First-principles data

rhombohedral GaScSr$_{3}$O$_{6}$ [R$\bar{3}$c] by DFT-r2SCAN => magnetization M 0.00 Bohr magnetons per atom
hexagonal PtRaP [P$\bar{6}$m2] by DFT-r2SCAN => magnetization M 0.00 Bohr magnetons per atom
Al3As2P [Cmc21] by DFT-r2SCAN => magnetization M 0.00 Bohr magnetons per atom
tetragonal Al$_{4}$CoDySi$_{2}$ [P4/mmm] by DFT-r2SCAN (remark: 4f moments left out) => magnetization M 0.00 Bohr magnetons per atom